| Crystal | System | Functional | Remark | Result |
|---|---|---|---|---|
| near-interfacial As vacancy in the Al2O3/GaAs(001) heterostructure (Ga-terminated substrate) | GaAs side of interface 1 (upper cation-terminated (001) face, against Al2O3), 1.7 Å deep, coordinated by 4 Ga | TASK | one site in one model; the defect moves or rebonds away from this site; includes a wider rearrangement of the stack; not converged with the cell's size; the same calculation in HSE06 missed its lab check | -1/-3 CTL relative to the GaAs VBM 0.76 eV |
| pristine NiSi(010) in the Pnma setting with b as the smallest lattice parameter | Cl atom (in Cl4W; bonded to W) of reacted WCl5 (split into Cl4W (on Ni and Si) and Cl (on Si)), surface coverage 0.89 nm⁻² | PBEsol ΔSCF on r2SCAN+rVV10 geometries | not checked against measurements; the thin slab distorts; the surface is metastable, as it has a lower form; other products may be lower; a charge-transfer final state, so the main line may lie higher | BE(Cl 2p3/2) + Φ(adsorbate-free surface) − BE(Cl 2p3/2, Cl bonded to H in HCl gas) -4.19 eV |